Computed values

| Crystal | System | Theory | Average interatomic distance in the bonds that stretch [angstrom] | Longitudinal Cartesian force constant between the bonded atoms [eV/Å²] |
|---|---|---|---|---|
| α-cristobalite SiO2(101) with a single-silanol density of 4.9 nm⁻² | band of the Si-O stretch of OH bonded to Hf and Si (one mode per cell) at the reacting site before the step O-HfCl3* + H2S → O-HfCl2(SH)* + HCl (earlier: HfCl4 binds at O-H and loses Cl as HCl), computational cell 1.6 nm² in area | r2SCAN+rVV10 | 1.675 | 18.7 |